Simulation summary

compound, space group, case, method, remark, result
AlCl on Ru(0001), -, A = 1.02 nm², rev-vdW-DF2, "at best metastable in rev-vdW-DF2; a forced packing, past saturation", work function at an adsorbate density of 13.8 nm⁻² 4.81 eV
beta-Si3N4, P63/m, "interstitial Ag, in the lowest form on its migration path", DFT-r2SCAN, not checked against measurements, relaxation volume in charge state +1 with the Fermi level at the valence band maximum 4.1 Å3; defect relaxation volume in charge state +1 at EF = E_CBM 6.5 Å3
reaction of adsorbed Ti(CH3CH(CH2)CH3)(CH3)Cl2 with adsorbed H to give adsorbed Ti(CH3)Cl2 and CH3CH(CH3)CH3 on Al-terminated Al3Ti(110), -, -, harmonic transition-state theory on r²SCAN+rVV10//rev-vdW-DF2, the same calculation in rev-vdW-DF2 missed its lab check on barriers; may include the slab's own magnetism, "log₁₀(k_−1/s⁻¹), reverse step, per site with θ = 1 for each reacting adsorbate, T = 300 °C 0.6"
"Sn-doped, O-deficient polar orthorhombic Pca2_1 Hf0.5Zr0.5O2 with Sn on 6.25% of cation sites and uncompensated vacancies on 1.56% of O sites", -, "fully relaxed Hf15Zr15Sn2O63 supercell, one special quasi-random structure", DFT-r2SCAN, not checked against measurements, unit-cell dimension a 5.282 Å; b-axis lattice parameter 5.042 Å; c 5.088 Å
Rh, -, "migration of the Zr_Rh–V_Rh pair, path: the lowest for long-range travel", DFT-r2SCAN, -, migration energy 1.93 eV
amorphous InGaO_x (In/Ga = 2/1), -, "O atom (neighbours In at 2.14 Å (which has 3 O), In at 2.17 Å (6 O), In at 2.18 Å (5 O), In at 2.41 Å (6 O); 2.83 Å from the defect) at an O vacancy holding one H (charge 0; as H on metal; the missing O was bonded to 2 In and 2 Ga; nearest metals Ga at 1.9 Å, Ga at 2.1 Å, In at 2.2 Å, In at 2.6 Å and Ga at 3.4 Å)", DFT-r2SCAN, a learned potential made the glass; it may ionize in a larger cell; this form is never the stable one in HSE06, site-projected s spin magnetisation (PAW sphere) 0.009 electrons; p component of the local spin magnetization in the PAW sphere 0.072 electrons
"trisilylamine adsorbed on Si0.5Ge0.5(100)-(2×1), with one Cl on each dimer atom", -, "coverage 0.82 per nm², intact", r²SCAN+rVV10, "one random arrangement of the alloy; at best metastable, as a reacted form is lower in r2SCAN+rVV10", "total Bader charge summed over the adsorbate atoms, net of nuclear charge 0.01 e; vacuum-level change caused by the adsorbate 0.00 eV"
ferroelectric orthorhombic HfO2, -, "substitutional titanium on the hafnium site (TiHf), N↑ − N↓ equivalent to 0 μB at q = 0 and 1 μB at q = -1", DFT-HSE06, -, ΔQ in the one-dimensional configuration coordinate diagram (0/-1) 1.89 amu^½ Å; maximum ionic displacement between the 0 and -1 charge states 0.16 Å